First-principles data

[LAK on r2SCAN geometries] amorphous indium-gallium oxide (2:1 In:Ga), O atom (bonded to 3 In and 1 Ga; 2.95 Å from the defect) at interstitial H (charge +1; as a hydroxyl; nearest metals In at 2.3 Å, In at 2.5 Å, In at 2.8 Å, In at 2.8 Å and In at 2.8 Å) (remark: such values missed their lab check; a learned potential made the glass): ¹⁷O QCC (C_Q) = 3.17 MHz
[LAK on r2SCAN geometries] amorphous In-Zn oxide (In:Zn = 2:1), O atom (bonded to 2 In and 1 Zn at 2.02 to 2.29 Å), defect-free, quenched sample 8 (remark: such values missed their lab check; a learned potential made the glass): ¹⁷O QCC (C_Q) = 4.21 MHz
[HSE06 on r2SCAN geometries] amorphous indium-gallium oxide (1:2 In:Ga), O atom (bonded to 2 In and 2 Ga; 3.95 Å from the defect) at interstitial H (charge -1; as a hydroxyl; nearest metals Ga at 2.4 Å, In at 2.6 Å, Ga at 2.7 Å, Ga at 2.8 Å and Ga at 3.1 Å) (remark: such values missed their lab check; a learned potential made the glass; metals trap two of the electrons, and in HSE06 such forms are almost never as stable as charge +1; includes a lasting rearrangement of the glass): ¹⁷O QCC (C_Q) = -1.63 MHz
[r2SCAN] InGaZnO₄ in the amorphous phase, O atom (bonded to 1 In, 2 Ga and 1 Zn; 3.20 Å from the defect) at an O vacancy holding one H (charge -1; as H on metal; the missing O was bonded to 1 In, 1 Ga and 1 Zn; nearest metals Ga at 1.7 Å, Zn at 1.7 Å, In at 2.4 Å, Ga at 2.6 Å and In at 2.9 Å) (remark: such values missed their lab check; a learned potential made the glass; it may ionize in a larger cell; metals trap two of the electrons, and in HSE06 such forms are almost never as stable as charge +1): ¹⁷O QCC (C_Q) = 3.37 MHz, electric-field-gradient (EFG) asymmetry η = 0.53
[LAK on r2SCAN geometries] amorphous gallium-zinc oxide (2:1 Ga:Zn), O atom (bonded to 2 Ga and 1 Zn at 1.83 to 1.95 Å) (the 2nd highest in coupling of 4 such), defect-free, melt-quenched sample 6 (remark: such values missed their lab check; a learned potential made the glass): ¹⁷O QCC (C_Q) = 5.06 MHz
[LAK on r2SCAN geometries] amorphous In-Ga-Zn oxide (In:Ga:Zn = 2:1:2), O atom (bonded to 2 In and 1 Zn; 3.43 Å from the defect) at an O vacancy with one H 3.5 Å away (charge -1; as H on metal; the missing O was bonded to 2 In and 1 Zn; the metals nearest to the vacant site are In at 1.6 Å, Zn at 1.7 Å, Zn at 1.8 Å, In at 3.6 Å and Zn at 4.0 Å) (remark: such values missed their lab check; a learned potential made the glass; metals trap two of the electrons, and in HSE06 such forms are almost never as stable as charge +1; the sign means little, as η is near 1): ¹⁷O QCC (C_Q) = -4.99 MHz
[LAK on r2SCAN geometries] amorphous indium-gallium oxide (3:1 In:Ga), O atom (bonded to 4 In; 3.23 Å from the defect) at an O vacancy with one H 3.2 Å away (charge -1; as H on metal; the missing O was bonded to 4 In; the metals nearest to the vacant site are In at 1.8 Å, In at 1.8 Å, In at 2.4 Å, In at 3.8 Å and In at 3.8 Å) (remark: such values missed their lab check; a learned potential made the glass; metals trap two of the electrons, and in HSE06 such forms are almost never as stable as charge +1; the sign means little, as η is near 1): ¹⁷O QCC (C_Q) = -2.11 MHz
[r2SCAN] amorphous indium-gallium oxide (1:1 In:Ga), O atom (bonded to 2 In and 1 Ga; 3.06 Å from the defect) at an O vacancy (charge 0; the missing O was bonded to 1 In and 2 Ga; nearest metals In at 1.3 Å, Ga at 1.6 Å, In at 3.5 Å, Ga at 3.5 Å and Ga at 3.5 Å) (remark: such values missed their lab check; a learned potential made the glass; includes a lasting rearrangement of the glass): ¹⁷O QCC (C_Q) = 6.09 MHz, electric-field-gradient (EFG) asymmetry η = 0.24
[r2SCAN] amorphous Ga-Zn oxide (Ga:Zn = 1:2), O atom (bonded to 1 Ga and 3 Zn; 3.95 Å from the defect) at interstitial H (charge +1; as a hydroxyl; nearest metals Zn at 2.3 Å, Zn at 2.4 Å, Ga at 2.6 Å, Zn at 2.7 Å and Zn at 3.1 Å) (remark: such values missed their lab check; a learned potential made the glass; includes a lasting rearrangement of the glass; the sign means little, as η is near 1): ¹⁷O QCC (C_Q) = -2.48 MHz, electric-field-gradient (EFG) asymmetry η = 0.93
[LAK on r2SCAN geometries] In₂O₃ in the amorphous phase, O atom (bonded to 4 In at 2.14 to 2.21 Å), defect-free, melt-quenched sample 7 (remark: such values missed their lab check; a learned potential made the glass): ¹⁷O QCC (C_Q) = 1.40 MHz
[r2SCAN] amorphous phase of In-Ga-Zn-O with 10:1:1 cation stoichiometry, O atom (neighbours In at 2.07 Å (which has 5 O), In at 2.08 Å (5 O), In at 2.17 Å (6 O); 2.62 Å from the defect) at an O vacancy (charge 0; the missing O was bonded to 3 In and 1 Zn; nearest metals In at 2.1 Å, In at 2.1 Å, Zn at 2.6 Å, In at 2.9 Å and Zn at 3.7 Å) (remark: such values missed their lab check; a learned potential made the glass; the sign means little, as η is near 1): ¹⁷O QCC (C_Q) = -3.94 MHz, electric-field-gradient (EFG) asymmetry η = 0.89
[HSE06 on r2SCAN geometries] amorphous indium-zinc oxide (1:2 In:Zn), O atom (bonded to 4 Zn; 2.44 Å from the defect) at interstitial H (charge +1; as a hydroxyl; nearest metals Zn at 2.4 Å, Zn at 2.4 Å, Zn at 2.5 Å, Zn at 2.6 Å and In at 2.8 Å) (remark: such values missed their lab check; a learned potential made the glass): ¹⁷O QCC (C_Q) = -2.68 MHz
[LAK on r2SCAN geometries] amorphous phase of In-Ga-Zn-O with 1:3:2 cation stoichiometry, O atom (bonded to 2 In and 1 Ga at 1.83 to 2.15 Å), defect-free, melt-quenched sample 6 (remark: such values missed their lab check; a learned potential made the glass): ¹⁷O QCC (C_Q) = 6.19 MHz
[LAK on r2SCAN geometries] amorphous phase of In-Ga-Zn-O with 3:2:1 cation stoichiometry, O atom (bonded to 1 In, 1 Ga and 1 Zn; 3.20 Å from the defect) at interstitial H (charge +1; as a hydroxyl; nearest metals Ga at 2.3 Å, Zn at 2.5 Å, Ga at 2.7 Å, In at 2.7 Å and Ga at 3.0 Å) (remark: such values missed their lab check; a learned potential made the glass): ¹⁷O QCC (C_Q) = 4.57 MHz
[r2SCAN] amorphous phase of In-Ga-Zn-O with 2:3:1 cation stoichiometry, O atom (neighbours Ga at 1.81 Å (which has 3 O), Zn at 1.95 Å (4 O), In at 2.14 Å (5 O); 1.96 Å from the defect) at an O vacancy holding one H (charge +1; as H on metal; the missing O was bonded to 1 In, 2 Ga and 1 Zn; nearest metals Ga at 1.8 Å, Zn at 2.2 Å, In at 2.4 Å, Ga at 3.1 Å and Zn at 3.5 Å) (remark: such values missed their lab check; a learned potential made the glass; includes a lasting rearrangement of the glass): ¹⁷O QCC (C_Q) = 5.13 MHz, electric-field-gradient (EFG) asymmetry η = 0.20
[r2SCAN] amorphous phase of In-Ga-Zn-O with 3:1:1 cation stoichiometry, O atom (bonded to 1 In, 1 Ga and 1 Zn; 3.49 Å from the defect) at an O vacancy with one H 3.6 Å away (charge -1; as H on metal; the missing O was bonded to 3 In; the metals nearest to the vacant site are Ga at 1.7 Å, In at 1.7 Å, In at 2.3 Å, In at 3.1 Å and In at 3.1 Å) (remark: such values missed their lab check; a learned potential made the glass; it may ionize in a larger cell; metals trap two of the electrons, and in HSE06 such forms are almost never as stable as charge +1): ¹⁷O QCC (C_Q) = 5.20 MHz, electric-field-gradient (EFG) asymmetry η = 0.52